Calculated properties

Formula	Space group	Case	Method	Result
NbRh	P4/mmm, #123	-	HSEsol	density of states N(E) averaged over approximately EF ± 0.4 eV 0.701 states/eV per atom
(1 0 0)-oriented Fe₂CoPdNi₂ surface	C2/m, #12	d_slab = 3.8 Å	EAM (force field)	surface energy γ 1.93 J m⁻²